Calculated properties

When Fe₄DyLu (space group F4̄3m, no. 216) (+2.4% equibiaxial strain in (001)) is calculated with MACE-MPA-0 (machine-learned potential), the mean atomic volume is 16 Å³ per atom.